wurtzite-structure AlN containing 12.5 at.% strontium and 12.5 at.% hafnium relative to total cations, stress-free, one quasi-random Al36Sr6Hf6N48 cell, uniform polarization reversal through the layered hexagonal structure
functional: r2SCAN+rVV10
mean travel of the anions relative to the cations: 1.172 Å
effective charge of an anion over its travel: -3.01 e

SiGe (F-43m) with Zn on 1.56% of the Ge sites (3.7×10²⁰ cm⁻³), ordered alloy, periodic array of neutral dopants, at the undoped r2SCAN lattice, no spin-orbit coupling
functional: r2SCAN
remark: the same calculation in HSE06 missed its lab check
calculated change in the band gap on doping (between the host-like band edges): -0.131 eV

Si-site-doped SiGe (F-43m) with 7.3×10²⁰ Zn atoms per cm³ (3.12% of that sublattice), ordered alloy, periodic array of neutral dopants, at the undoped r2SCAN lattice, no spin-orbit coupling
functional: r2SCAN
remark: not checked against measurements
shift of the valence band edge on doping (aligned at the host's cores): 0.258 eV
spectral weight kept by the valence band edge: 83 %
share of the valence band edge on Zn: 5.9 %
shift of the conduction band edge on doping (aligned at the host's cores): 0.085 eV
spectral weight kept by the conduction band edge: 98 %
share of the conduction band edge on Zn: 0.7 %

Si-H bond scission in Si(SiH3)F2-H by HF2⁻ and NH4⁺ in aqueous solution (model of silicon), 3 further explicit waters, etchant at 1 mol/L, its parts already together, associative path
functional: r2SCAN-D4/SMD//B3LYP-D4
remark: this method missed its lab check; no saddle was found, so a constrained structure stands in for it
Gibbs energy of the first transition state relative to the separated reactants (Si-F forms, 25 °C): 29.9 kJ/mol

clean Co(0001), ordered monolayer of the carboxylic acid C12H22O2 (R-COOH → RCOO* + ½ H2, R = undec-10-enyl), 3.81 molecules per nm², 1 per cell
functional: optB88-vdW on rev-vdW-DF2 geometries
remark: not checked against measurements; uncertain by about 0.2 μB
change in the ferromagnetic slab's spin moment on coating: -0.1 μB per molecule

cadmium(II) telluride, point defect Ru_i
functional: r2SCAN+rVV10
distance from the Ru atom to its nearest neighbour, Te (charge +1): 2.81 Å
distance from the Ru atom to its nearest neighbour, Cd (charge 0): 2.63 Å

bare Pd(111), ordered monolayer of the amine C8H19N (R-NH2 → RNH2*, R = octyl)
functional: r2SCAN+rVV10 on rev-vdW-DF2 geometries
remark: this kind of calculation missed its lab check; r2SCAN+rVV10's magnetism here may be an artefact
packing density with the lowest energy per molecule (out of 3.81, 4.36 and 5.09): 3.81 molecules/nm²

silicon (100) (clean p(2×2) buckled-dimer starting surface, added fluorine coverage 13.5 nm⁻²), one impact of a neutral 15 eV Ar atom, incident along the normal, aimed at a point 0.1 Å from the highest atom, which is F, on a line that passes 0.10 Å from F 1.0 Å above the top and 1.01 Å from Si 0.2 Å below the top, slab at 0 K, depths below the host's highest atom, negative above it
functional: r2SCAN molecular dynamics
remark: the total energy wasn't well conserved; one trajectory, not a mean
kinetic energy of the projectile (at 1.3 fs): 15.01 eV
kinetic energy of the projectile (at 8.9 fs): 14.87 eV
kinetic energy of the projectile (at 16.7 fs): 12.99 eV
kinetic energy of the projectile (at 23.9 fs): 6.22 eV
kinetic energy of the projectile (at 27.8 fs): 2.99 eV
kinetic energy of the projectile (at 55.4 fs): 0.69 eV